{"compound": "hexagonal Mo2GaC(0001)/cubic CoCr2O4(111) interface", "method": "r2SCAN+rVV10", "remark": "this method failed a lab check: work of separation", "work of separation [J/m²]": 2.53}